DFT results

transition-state theory on HSE06-D3(BJ)//r2SCAN+rVV10 predicts that HfCl4 adsorbed on a full inhibitor layer of aniline (bound by aniline → aniline*; 3.3 per nm²), less one molecule per cell, on non-crystalline HfO$_2$ with an areal fluorine density of 6.7 atoms nm⁻² (1.19 nm² cell) (remark: not checked against measurements; it binds more strongly between the inhibitors; one patch of a glass that a learned potential made; the slab has a lower form; with estimated vibrations) has an Arrhenius activation energy E$_a$,des for desorption of the intact molecule, T = 250 °C of 1.59 eV, a lg(k$_{des}$/s⁻¹), molecular desorption, T = 150 °C of -1.0, a lg(k$_{des}$/s⁻¹), molecular desorption, T = 250 °C of 2.6 and a lg(k$_{des}$/s⁻¹), molecular desorption, T = 350 °C of 5.1.